DFT results

LAK on r2SCAN geometries run on amorphous In-Zn-O with In:Zn = 1:2, O atom (bonded to 1 In and 3 Zn; 3.65 Å from the defect) at interstitial H (charge +1; as a hydroxyl; nearest metals Zn at 2.5 Å, Zn at 2.5 Å, Zn at 2.7 Å, Zn at 2.7 Å and In at 2.8 Å) (remark: such values missed their lab check; a learned potential made the glass) finished: ¹⁷O quadrupole coupling C_Q (eQV_zz/h) = -2.14 MHz
DFT (r2SCAN) run on amorphous In-Zn oxide (In:Zn = 2:1), O atom (bonded to 3 In and 1 Zn at 2.03 to 2.38 Å), defect-free, quenched sample 3 (remark: such values missed their lab check; a learned potential made the glass) finished: ¹⁷O quadrupole coupling C_Q (eQV_zz/h) = 2.29 MHz, quadrupolar asymmetry parameter ηQ = 0.23
LAK on r2SCAN geometries run on amorphous Ga-Zn-O with Ga:Zn = 1:5, O atom (bonded to 1 Ga and 2 Zn; 3.59 Å from the defect) at an O vacancy holding one H (charge -1; as H on metal; the missing O was bonded to 4 Zn; nearest metals Zn at 1.6 Å, Zn at 1.8 Å, Zn at 2.1 Å, Zn at 2.3 Å and Zn at 3.1 Å) (remark: such values missed their lab check; a learned potential made the glass; it may ionize in a larger cell; metals trap two of the electrons, and in HSE06 such forms are almost never as stable as charge +1) finished: ¹⁷O quadrupole coupling C_Q (eQV_zz/h) = 4.63 MHz
DFT (r2SCAN) run on amorphous Ga-Zn oxide (Ga:Zn = 5:1), O atom (bonded to 2 Ga and 1 Zn; 2.27 Å from the defect) at an O vacancy holding one H (charge +1; as H on metal; the missing O was bonded to 3 Ga; nearest metals Ga at 1.8 Å, Ga at 1.8 Å, Ga at 2.0 Å, Zn at 2.9 Å and Ga at 3.0 Å) (remark: such values missed their lab check; a learned potential made the glass) finished: ¹⁷O quadrupole coupling C_Q (eQV_zz/h) = 4.95 MHz, quadrupolar asymmetry parameter ηQ = 0.68
LAK on r2SCAN geometries run on amorphous In-Ga-Zn-O (In:Ga:Zn = 2:1:2), O atom (bonded to 1 In, 1 Ga and 1 Zn; 2.77 Å from the defect) at interstitial H (charge -1; as a hydroxyl; nearest metals In at 2.7 Å, Zn at 2.7 Å, Zn at 2.7 Å, Ga at 2.9 Å and Zn at 3.0 Å) (remark: such values missed their lab check; a learned potential made the glass; metals trap two of the electrons, and in HSE06 such forms are almost never as stable as charge +1; includes a lasting rearrangement of the glass) finished: ¹⁷O quadrupole coupling C_Q (eQV_zz/h) = 4.51 MHz
HSE06 on r2SCAN geometries run on amorphous Ga-Zn-O with Ga:Zn = 1:1, O atom (bonded to 3 Zn; 2.51 Å from the defect) at an O vacancy holding one H (charge -1; as H on metal; the missing O was bonded to 2 Ga and 1 Zn; nearest metals Ga at 1.7 Å, Ga at 2.0 Å, Zn at 2.2 Å, Ga at 3.6 Å and Ga at 3.6 Å) (remark: such values missed their lab check; a learned potential made the glass; metals trap two of the electrons) finished: ¹⁷O quadrupole coupling C_Q (eQV_zz/h) = 3.70 MHz
HSE06 on r2SCAN geometries run on amorphous In-Ga-Zn oxide (In:Ga:Zn = 3:2:1), O atom (bonded to 3 In at 2.00 to 2.14 Å), defect-free, quenched sample 6 (remark: such values missed their lab check; a learned potential made the glass) finished: ¹⁷O quadrupole coupling C_Q (eQV_zz/h) = 3.83 MHz
LAK on r2SCAN geometries run on amorphous In-Ga-Zn-O (In:Ga:Zn = 4:1:1), O atom (bonded to 2 In, 1 Ga and 1 Zn; 3.52 Å from the defect) at an O vacancy with one H 2.6 Å away (charge -1; as H on metal; the missing O was bonded to 3 In and 1 Zn; the metals nearest to the vacant site are Ga at 1.7 Å, In at 1.7 Å, In at 2.5 Å, In at 2.9 Å and Zn at 3.2 Å) (remark: such values missed their lab check; a learned potential made the glass; metals trap two of the electrons, and in HSE06 such forms are almost never as stable as charge +1) finished: ¹⁷O quadrupole coupling C_Q (eQV_zz/h) = -2.08 MHz
HSE06 on r2SCAN geometries run on amorphous In-Ga oxide (In:Ga = 1:5), O atom (bonded to 1 In and 2 Ga at 1.88 to 2.08 Å), defect-free, quenched sample 8 (remark: such values missed their lab check; a learned potential made the glass) finished: ¹⁷O quadrupole coupling C_Q (eQV_zz/h) = 6.31 MHz
HSE06 on r2SCAN geometries run on amorphous Ga-Zn-O with Ga:Zn = 2:1, O atom (bonded to 3 Ga; 2.68 Å from the defect) at an O vacancy with one H 2.6 Å away (charge -1; as H on metal; the missing O was bonded to 3 Ga; the metals nearest to the vacant site are Ga at 1.4 Å, Ga at 1.6 Å, Ga at 2.2 Å, Ga at 3.4 Å and Zn at 3.4 Å) (remark: such values missed their lab check; a learned potential made the glass; metals trap two of the electrons) finished: ¹⁷O quadrupole coupling C_Q (eQV_zz/h) = 6.02 MHz
DFT (r2SCAN) run on amorphous In-Ga-Zn-O (In:Ga:Zn = 2:3:1), O atom (bonded to 2 In, 1 Ga and 1 Zn; 3.09 Å from the defect) at interstitial H (charge +1; as a hydroxyl; nearest metals Zn at 2.3 Å, Zn at 2.4 Å, Ga at 2.4 Å, Ga at 2.5 Å and In at 3.0 Å) (remark: such values missed their lab check; a learned potential made the glass) finished: ¹⁷O quadrupole coupling C_Q (eQV_zz/h) = 2.31 MHz, quadrupolar asymmetry parameter ηQ = 0.72
LAK on r2SCAN geometries run on amorphous In-Ga-Zn-O (In:Ga:Zn = 1:1:4), O atom (bonded to 4 Zn; 2.58 Å from the defect) at an O vacancy (charge 0; the missing O was bonded to 4 Zn; nearest metals Zn at 1.6 Å, Zn at 1.9 Å, Zn at 1.9 Å, Zn at 3.0 Å and In at 3.6 Å) (remark: such values missed their lab check; a learned potential made the glass) finished: ¹⁷O quadrupole coupling C_Q (eQV_zz/h) = 1.41 MHz
HSE06 on r2SCAN geometries run on amorphous Ga-Zn-O with Ga:Zn = 1:2, O atom (bonded to 1 Ga and 2 Zn at 1.82 to 1.93 Å), defect-free, quenched sample 7 (remark: such values missed their lab check; a learned potential made the glass) finished: ¹⁷O quadrupole coupling C_Q (eQV_zz/h) = 5.22 MHz
DFT (r2SCAN) run on amorphous In-Ga-Zn-O (In:Ga:Zn = 1:3:6), O atom (bonded to 2 In and 2 Zn; 2.72 Å from the defect) (the lower in coupling of 2 such) at an O vacancy holding two H (charge 0; as two H on metals; the missing O was bonded to 3 In and 1 Zn; nearest metals Zn at 2.3 Å, In at 2.3 Å, In at 2.4 Å, In at 2.5 Å and In at 3.0 Å) (remark: such values missed their lab check; a learned potential made the glass) finished: ¹⁷O quadrupole coupling C_Q (eQV_zz/h) = -1.83 MHz, quadrupolar asymmetry parameter ηQ = 0.62
HSE06 on r2SCAN geometries run on amorphous In-Ga-Zn-O (In:Ga:Zn = 10:1:1), O atom (bonded to 2 In and 1 Zn; to 3 In and 1 Zn without the defect; 2.74 Å from the defect) at an O vacancy (charge 0; the missing O was bonded to 4 In; nearest metals In at 1.4 Å, In at 2.1 Å, In at 2.2 Å, In at 2.5 Å and In at 3.8 Å) (remark: such values missed their lab check; a learned potential made the glass; it may ionize in a larger cell) finished: ¹⁷O quadrupole coupling C_Q (eQV_zz/h) = -3.56 MHz
DFT (r2SCAN) run on amorphous In-Ga oxide (In:Ga = 1:1), O atom (bonded to 2 In and 1 Ga; 2.71 Å from the defect) at an O vacancy holding one H (charge +1; as H on metal; the missing O was bonded to 3 In and 1 Ga; nearest metals In at 2.0 Å, In at 2.1 Å, Ga at 2.4 Å, In at 2.6 Å and In at 3.8 Å) (remark: such values missed their lab check; a learned potential made the glass) finished: ¹⁷O quadrupole coupling C_Q (eQV_zz/h) = 5.43 MHz, quadrupolar asymmetry parameter ηQ = 0.49
LAK on r2SCAN geometries run on amorphous In-Ga-Zn oxide (In:Ga:Zn = 2:1:3), O atom (bonded to 1 In, 1 Ga and 2 Zn; 2.88 Å from the defect) at an O vacancy holding one H (charge +1; as H on metal; the missing O was bonded to 2 In and 1 Ga; nearest metals In at 2.1 Å, In at 2.3 Å, Ga at 2.7 Å, Zn at 3.0 Å and Ga at 3.2 Å) (remark: such values missed their lab check; a learned potential made the glass; includes a lasting rearrangement of the glass; the sign means little, as η is near 1) finished: ¹⁷O quadrupole coupling C_Q (eQV_zz/h) = -3.06 MHz
DFT (r2SCAN) run on amorphous In-Ga-Zn-O (In:Ga:Zn = 3:1:1), O atom (bonded to 4 In at 2.12 to 2.26 Å), defect-free, quenched sample 7 (remark: such values missed their lab check; a learned potential made the glass) finished: ¹⁷O quadrupole coupling C_Q (eQV_zz/h) = 2.80 MHz, quadrupolar asymmetry parameter ηQ = 0.53
LAK on r2SCAN geometries run on amorphous In-Ga-O with In:Ga = 3:1, O atom (bonded to 3 In and 1 Ga; 3.43 Å from the defect) at interstitial H (charge -1; as a hydroxyl; nearest metals In at 2.5 Å, In at 2.5 Å, In at 2.8 Å, In at 3.0 Å and In at 3.3 Å) (remark: such values missed their lab check; a learned potential made the glass; it may ionize in a larger cell; metals trap two of the electrons, and in HSE06 such forms are almost never as stable as charge +1; includes a lasting rearrangement of the glass) finished: ¹⁷O quadrupole coupling C_Q (eQV_zz/h) = -2.99 MHz
DFT (r2SCAN) run on amorphous In-Ga-O with In:Ga = 1:2, O atom (bonded to 1 In and 2 Ga; 2.98 Å from the defect) at interstitial H (charge -1; as H on metal; nearest metals Ga at 1.6 Å, In at 2.1 Å, Ga at 2.8 Å, Ga at 2.8 Å and Ga at 2.8 Å) (remark: such values missed their lab check; a learned potential made the glass; usually not the lowest form at this charge) finished: ¹⁷O quadrupole coupling C_Q (eQV_zz/h) = 5.51 MHz, quadrupolar asymmetry parameter ηQ = 0.22
HSE06 on r2SCAN geometries run on amorphous In-Ga oxide (In:Ga = 2:1), O atom (bonded to 1 In and 2 Ga; to 2 In and 2 Ga without the defect; 2.09 Å from the defect) at interstitial H (charge -1; as a hydroxyl; nearest metals Ga at 2.5 Å, In at 2.6 Å, In at 2.7 Å, Ga at 2.8 Å and In at 3.5 Å) (remark: such values missed their lab check; a learned potential made the glass; it may ionize in a larger cell; metals trap two of the electrons, and in HSE06 such forms are almost never as stable as charge +1) finished: ¹⁷O quadrupole coupling C_Q (eQV_zz/h) = -4.37 MHz
DFT (r2SCAN) run on a-InGaZnO4 at a low density of 5.24 g/cm³, O atom (bonded to 2 In and 1 Zn; 3.59 Å from the defect) at an O vacancy with one H 2.6 Å away (charge -1; as H on metal; the missing O was bonded to 2 In and 2 Zn; the metals nearest to the vacant site are In at 1.6 Å, In at 2.0 Å, Zn at 2.2 Å, Zn at 2.3 Å and Ga at 3.4 Å) (remark: such values missed their lab check; a learned potential made the glass; metals trap two of the electrons, and in HSE06 such forms are almost never as stable as charge +1) finished: ¹⁷O quadrupole coupling C_Q (eQV_zz/h) = 4.73 MHz, quadrupolar asymmetry parameter ηQ = 0.56
DFT (r2SCAN) run on amorphous In-Zn-O with In:Zn = 1:1, O atom (bonded to 2 In and 2 Zn; 3.85 Å from the defect) at interstitial H (charge +1; as a hydroxyl; nearest metals Zn at 2.5 Å, In at 2.6 Å, In at 2.6 Å, In at 2.7 Å and In at 3.1 Å) (remark: such values missed their lab check; a learned potential made the glass; includes a lasting rearrangement of the glass) finished: ¹⁷O quadrupole coupling C_Q (eQV_zz/h) = 2.24 MHz, quadrupolar asymmetry parameter ηQ = 0.67
HSE06 on r2SCAN geometries run on amorphous In-Zn-O with In:Zn = 5:1, O atom (bonded to 4 In; 2.88 Å from the defect) at an O vacancy holding two H (charge 0; as two H on metals; the missing O was bonded to 3 In; nearest metals In at 1.8 Å, In at 2.3 Å, In at 2.4 Å, In at 3.1 Å and In at 3.3 Å) (remark: such values missed their lab check; a learned potential made the glass) finished: ¹⁷O quadrupole coupling C_Q (eQV_zz/h) = 2.13 MHz
LAK on r2SCAN geometries run on amorphous In-Ga-Zn-O (In:Ga:Zn = 1:1:2), O atom (neighbours Ga at 1.91 Å (which has 4 O), Zn at 1.94 Å (4 O), Zn at 1.99 Å (3 O), Zn at 2.13 Å (4 O); 2.28 Å from the defect) at an O vacancy (charge +2; the missing O was bonded to 1 Ga and 3 Zn; nearest metals Zn at 2.2 Å, Zn at 2.3 Å, Zn at 2.3 Å, Ga at 2.7 Å and Zn at 3.2 Å) (remark: such values missed their lab check; a learned potential made the glass; the sign means little, as η is near 1) finished: ¹⁷O quadrupole coupling C_Q (eQV_zz/h) = 2.00 MHz, quadrupolar asymmetry parameter ηQ = 0.90
HSE06 on r2SCAN geometries run on amorphous In-Ga-Zn-O (In:Ga:Zn = 1:2:1), O atom (bonded to 2 In, 1 Ga and 1 Zn; to 2 In and 2 Ga without the defect; 2.42 Å from the defect) at an O vacancy (charge 0; the missing O was bonded to 1 In and 2 Zn; nearest metals Zn at 1.6 Å, In at 1.6 Å, Zn at 1.9 Å, Ga at 3.4 Å and Ga at 3.6 Å) (remark: such values missed their lab check; a learned potential made the glass) finished: ¹⁷O quadrupole coupling C_Q (eQV_zz/h) = 3.31 MHz
HSE06 on r2SCAN geometries run on amorphous In-Ga-Zn-O (In:Ga:Zn = 5:1:3), O atom (bonded to 2 In and 2 Zn at 1.91 to 2.23 Å) (the higher in coupling of 2 such), defect-free, quenched sample 5 (remark: such values missed their lab check; a learned potential made the glass) finished: ¹⁷O quadrupole coupling C_Q (eQV_zz/h) = 1.09 MHz